crystal & symmetry & theory & result \\
\hline
monoclinic C$_7$H$_{15}$ClN$_2$O & P2$_1$, no. 4 & HSE06 & calculated bandgap energy 6.7 eV \\
trigonal SrRhRuO$_6$ & P312, no. 149 & r2SCAN & effective mass of conduction electrons within the a–b plane 0.85 m_0 \\
wattersite Hg$_5$CrO$_6$ & - & r2SCAN+U & electron effective mass along the b axis 0.26 m_0; electron effective mass at 8° from the a axis 0.34 m_0; electron effective mass m$_e$* at 8° from the (001) normal 1.9 m_0 \\
trigonal LaMg$_3$Al$_8$ & P3m1, no. 156 & r2SCAN & σ$_{abs}$/V for a small spherical nanoparticle in water at λ = 400–700 nm 7.6 μm²/μm³; σ$_{abs}$/V for a small spherical nanoparticle in water at λ = 700–1350 nm 2.2 μm²/μm³ \\
monoclinic BaHI$_2$ & C2/m, no. 12 & r2SCAN with spin–orbit coupling & r2SCAN band gap with spin-orbit coupling 3.83 eV \\
orthorhombic BaBeTh$_2$N$_4$ & Cmcm, no. 63 & r2SCAN with spin–orbit coupling & valence-band spin splitting 0.00 meV; coefficient α of the SOC-induced valence-band spin splitting 0.00 eV Å; spin splitting Δ$_{CB}$ 0.00 meV; coefficient α of the linear-in-k spin splitting in the conduction band 0.00 eV Å \\
hexagonal NbMnIr$_6$ & P$\bar{6}$m2, no. 187 & r2SCAN & Drude plasma energy ħΩ_p 3.86 eV; √⟨v_F²⟩ 3.93 ×10⁵ m/s; electrical resistivity times electron MFP 14.1 ×10⁻¹⁶ Ω m²; minimum plasma frequency 3.64 eV; maximum plasma frequency 4.27 eV; resistivity–mean free path product along the best axis 11.7 ×10⁻¹⁶ Ω m² \\
trigonal Sr$_2$In$_7$ & P$\bar{3}$m1, no. 164 & r2SCAN & σ$_{abs}$/V for a small spherical nanoparticle in water at λ = 400–700 nm 14 μm²/μm³; σ$_{abs}$/V for a small spherical nanoparticle in water at λ = 700–1350 nm 3.3 μm²/μm³ \\
tetragonal BaLaIn$_2$ & P4/mmm, no. 123 & r2SCAN & unscreened free-carrier plasma energy ħω_p 3.79 eV; minimum principal-axis bare plasma energy ħω_p,min 3.13 eV; lowest volume plasmon energy E$_p$ 9.57 eV; LSPR quality factor −ε′/ε″ (λ = 633 nm) 0.42; solar absorptance at zero transmittance 41 %; fraction of daylight transmitted by a 10-nm-thick film 28 % \\
Rb4NaCr3Br12 & Im-3m & r2SCAN+U+rVV10 & 4p-projected electron count per Rb site in the occupied bands 6.0; barycentre of the filled part of the Rb 4p band referenced to the Fermi energy -10.73 eV; 3d-projected electron count per Cr site in the occupied bands 4.6; barycentre of the filled part of the Cr 3d band referenced to the Fermi energy -2.68 eV; 4p-projected electron count per Br site in the occupied bands 5.6; barycentre of the filled part of the Br 4p band referenced to the Fermi energy -2.94 eV \\
monoclinic La$_2$AtBr$_5$ & Pm, no. 6 & r2SCAN+rVV10 & VBM-referenced center of mass of the occupied Br 4p partial DOS -2.15 eV \\
orthorhombic ordered Sn$_{0.5}$Ge$_{0.5}$P & Ima2, no. 46 & r2SCAN & 450 nm reflectance 61 %; 550 nm reflectance 51 %; 633 nm reflectance 50 %; 650 nm reflectance 50 % \\
monoclinic Ba$_2$Ag$_2$HfSe$_5$ & C2/m, no. 12 & r2SCAN+rVV10 & calculated bandgap energy 0.4 eV \\
hexagonal V$_2$Mn$_{12}$P$_7$ & P$\bar{6}$, no. 174 & r2SCAN & magnetic moment per atom 0.2 μB per atom \\
Co3OF5 & Cm & r2SCAN+U & calculated bandgap energy 1.3 eV \\
rhombohedral Ba$_2$Ag$_2$Zn$_{15}$ & R$\bar{3}$m, no. 166 & r2SCAN & 5p-projected electron count per Ba site in the occupied bands 6.0; barycentre of the filled part of the Ba 5p band referenced to the Fermi energy -13.21 eV; 4d-projected electron count per Ag site in the occupied bands 9.9; barycentre of the filled part of the Ag 4d band referenced to the Fermi energy -5.20 eV; 3d-projected electron count per Zn site in the occupied bands 10; barycentre of the filled part of the Zn 3d band referenced to the Fermi energy -7.53 eV \\